aqueous cleavage of the Ge-O bond of Ge(GeH3)3-OH (a cluster model of germanium) by water, pure water, 3 explicit water molecules added, via the associative pathway | LC-ωPBE-D3(BJ)/SMD//B3LYP-D4 (remark: this method missed its lab check; the change with temperature is unreliable) | log10 of the Eyring rate constant per bond (s⁻¹) in pure water at 80 °C: -4.5 | log10 of the Eyring rate constant per bond (s⁻¹) in pure water at 160 °C: -2.8